Simulation summary

According to r2SCAN on r2SCAN+rVV10 geometries, a surface Ga atom (bonded to 3 O, and to N of the adsorbate; 1.6 Å below the adsorbate-free surface's top heavy atom) beside the adsorbed product of the step OH* + N2H4 → NHNH2* + H2O on hydroxylated (010) surface of β-Ga2O3 with OH densities of 5.8 nm⁻² (terminal) and 5.8 nm⁻² (bridging) (at a coverage of 0.73/nm²) (remark: the product may have lower forms) has a Bader atomic charge q(Ga) in the electronic ground state of 1.82 e and a Bader charge of Ga with the core hole (hole charge included) of 2.21 e.